{"compound": "O migration toward the surface in the N-terminated ε-phase TaN(10-11) slab", "system": "the most weakly bound atom of an adsorbed layer of 4.8 O atoms/nm² (4 per cell), with the others left on the surface, from its most stable site 2.15 to 4.3 Å deep to that up to 2.15 Å deep", "method": "RPBE on rescaled rev-vdW-DF2 geometries", "remark": "not checked against measurements; the saddle leads to a state with a displaced host atom", "overall classical barrier height (ZPE excluded) [eV]": 2.98}
{"compound": "a-Ga-Zn-O (cation ratio Ga:Zn = 1:1)", "system": "O atom (neighbours Ga at 1.87 Å (which has 4 O), Ga at 1.89 Å (4 O), Ga at 1.91 Å (3 O); 2.98 Å from the defect) at an O vacancy (charge 0; the missing O was bonded to 1 Ga and 2 Zn; nearest metals Ga at 1.4 Å, Zn at 1.5 Å, Zn at 1.8 Å, Ga at 3.3 Å and Ga at 3.4 Å), 1 eV broadening, energy scale calibrated to ZnO's measured peak", "method": "LAK with a full core hole on r2SCAN geometries", "remark": "not checked against measurements; a learned potential made the glass", "peak photoabsorption cross section in the single-peaked O K-edge spectrum [Mb]": 1.33}
{"compound": "bare W(110)", "system": "ordered monolayer of the carboxylic acid C7H5F9O2 (R-COOH → RCOO* + ½ H2, R = 1H,1H,2H,2H-perfluorohexyl), 2.36 molecules per nm², 1 per cell", "method": "r2SCAN+rVV10 on rev-vdW-DF2 geometries", "remark": "this kind of calculation missed its lab check; such changes were mostly too negative; a carboxylate has bent over, and binds through its carbon too", "work-function modification Δϕ due to the coating [eV]": 0.17}
{"compound": "bare monoclinic ZrO₂(-111) substrate", "system": "ordered monolayer of the sulfonic acid C10H5F17O3S (R-SO3H → RSO3* + H*, R = 1H,1H,2H,2H-perfluorodecyl, H* on a surface anion), 3.38 molecules per nm², 3 per cell", "method": "r2SCAN+rVV10 on rev-vdW-DF2 geometries", "remark": "not checked against measurements", "reaction energy per molecule relative to the uncoated surface and gas-phase molecules (negative = favorable) [eV]": -3.76}
{"compound": "a free-standing (100) film of 6 cation layers cut from polar orthorhombic (Pca21) Hf0.5Zr0.5O2", "system": "polar axis c, Hf and Zr in alternate planes, 1×2 cell, bare, doped with 2 Sc for Hf and 1 O vacancy per 51 Å² cell, dopants in the outermost cation layer at the face with the lower vacuum level before doping", "method": "r2SCAN+rVV10", "remark": "not checked against measurements", "Sc substitution energy, bixbyite-structure Sc₂O₃ consumed and monoclinic HfO₂ produced [eV per Sc]": -0.044, "change in vacuum level difference upon doping (initially higher-E_vac face minus initially lower-E_vac face) [eV]": 0.42}
{"compound": "F-terminated m-HfO₂(-111) (18.3 F nm⁻²)", "system": "reaction Hf* + F* + CF3COOH(g) → Hf(CF3COO)* + HF(g) at a top Hf atom (originally bonded to 6 F; already out on the surface, 6.3 Å from its lattice site), in a rebuilt form of the surface, 1.31 nm² cell", "method": "RPBE//r2SCAN+rVV10", "remark": "not checked against measurements; the surface has many rebuilt forms, and lower ones may exist; the surface is metastable, as it has a lower form", "reaction energy of the ligand uptake step [eV]": 0.87}
{"compound": "polar orthorhombic (Pca21) HfO2 with Mg on 6.25% of the cation sites and compensating vacancies on 3.12% of the O sites", "system": "(001) film at -2% biaxial strain, one quasi-random Hf30Mg2O62 cell, single domain, axis 1 the long one and 3 along the polarization as counted from fluorite", "method": "DFT (PBEsol)", "remark": "not checked against measurements", "d33,f along the film normal [pm/V]": -0.12}
{"compound": "La₂O₃(0001) (hexagonal, hydroxylated, 10.0 OH/nm²)", "system": "Ta atom (in C8H20N2OTa; bonded to 2 N and O, and to 2 O of the surface) of the adsorbed product of the step O-Ta(NtBu)(NEt2)2* + H2O → O-Ta(NtBu)(NEt2)(OH)* + HNEt2 (earlier: Ta(NtBu)(NEt2)3 binds at O-H and loses NEt2 as HNEt2), coverage 0.83 per nm²", "method": "PBEsol ΔSCF on r2SCAN+rVV10 geometries", "remark": "not checked against measurements; one of several forms of this termination; the surface is metastable, as it has a lower form; the product may have lower forms; a little less sure, as it converged slowly; less sure for a transition metal in a compound", "core-level Ta 4f7/2 binding-energy shift (relative to Ta bonded to 4 N in gaseous Ta(NtBu)(NEt2)3) [eV]": -0.82}
{"compound": "[Fe(H₂O)₆]³⁺(aq) + C₈H₄O₄²⁻(aq) ⇌ [Fe(C₈H₄O₄)(H₂O)₄]⁺(aq) + 2 H₂O", "system": "ligand, in any protonation state: phthalate", "method": "ωB97M-V/SMD//B3LYP-D4 with 12 explicit outer waters", "remark": "this method missed its lab check; the method's mean absolute error on like measurements is 2.5 log units", "lg K for complex formation at 25 °C": 7.6, "standard reaction free energy ΔG° at 25 °C [kJ/mol]": -43.4}
{"compound": "amorphous In-Zn oxide (In:Zn = 2:1)", "system": "O atom (bonded to 2 In and 3 Zn at 2.08 to 2.30 Å), defect-free, quenched sample 3", "method": "HSE06 on r2SCAN geometries", "remark": "such values missed their lab check; a learned potential made the glass; the sign means little, as η is near 1", "¹⁷O NMR quadrupolar coupling parameter C_Q [MHz]": 1.97}
{"compound": "hydroxylated (001) surface of monoclinic HfO₂ with 7.6 bridging OH groups per nm²", "system": "band of the antisymmetric Hf-O stretch of OH bonded to two Hf (mixed with the bend of OH bonded to two Hf; one mode per cell) at the reacting site after the step O-H* + (O)2HfCl2* → (O)3HfCl* + HCl (earlier: HfCl4 binds at O-H and loses Cl as HCl, then the grafted group loses Cl as HCl to another O-H; one surface proton had also moved), 1.1 nm² cell", "method": "rev-vdW-DF2", "remark": "such values missed their lab check in r2SCAN+rVV10; the product may have lower forms; less sure, as it couples to atoms that were held", "harmonic frequency [1/cm]": 525}
{"compound": "perovskite BaTiO3 with 3 Nd for Ba and 3 Al for Ti in 8 formula units", "system": "one quasi-random cell, stress-free, space group P1, pseudocubic axes a ≤ b ≤ c", "method": "r2SCAN+rVV10", "remark": "not checked against measurements; includes local shifts around the defects", "average polar displacement of Ti along a [Å]": 0.026, "mean polar displacement Δ_Ti along b [Å]": 0.006, "average polar displacement of Ti along c [Å]": 0.036}